First-principles data

Crystal  Symmetry  Case  Method  Result
MgZn₃S₄  Amm2, No. 38  -  rev-vdW-DF2  volume 21.7 Å³/atom
W2Nb2S4TeSe3  Pm  -  DFT-LDA  N(E) within ~0.4 eV of EF 0.388 states/eV per atom
WAg₂  Immm, No. 71  -  EAM (force field)  GH 35.16 GPa; E_Hill 97.38 GPa; Poisson's ratio (Voigt–Reuss–Hill average) 0.385; longitudinal sound speed in the polycrystalline material 3.839 km/s; speed of sound (shear waves, polycrystal) 1.662 km/s; elastic Debye temperature θD 215.8 K
CrB-type molybdenum monoboride  -  +1% biaxial strain in the (010) plane  PET-OMat-S (machine-learned potential)  strain energy 3.142 meV per atom; average in-plane stress (tensile positive) 4.822 GPa